DFT results

NaAlF4 in Cmcm was studied in DFT-r2SCAN (remark: has imaginary modes), where its most imaginary phonon frequency equals -41 cm^-1, its phonon cutoff frequency equals 752 cm^-1 and its highest LO phonon frequency at Γ equals 752 cm^-1.